Computed values

When undoped ZnS (zincblende, F-43m) is measured, the band gap is 3.68 eV (300 K).
Q: What does HSE06@PBE give for the neutral S vacancy in zinc blende ZnS (calculated in a cell of 32 atoms)?
A: The calculated widest gap near the Fermi level is 2.897 eV and the calculated gap between filled and empty levels is 2.897 eV.

Q: What does PET-OMat-S (machine-learned potential) give for Hf3Nb2C2N3 (Imm2)?
A: The elastic Debye temperature is 527.1 K.

Task: estimate the PBEsol result for a Pb-on-Ga substitution in Ag2Ga2TeSe3 (Fmm2) (1 of 8 replaced).
Answer: substitution energy 0.98 eV

When AlAs (F-43m) is measured, the ionisation energy is 6 eV.
Q: What does PBEsol+D3 give for zinc blende aluminum arsenide (1 1 0) (F-43m) (10.1 Å thick film)?
A: The ionization energy is 5.25 eV.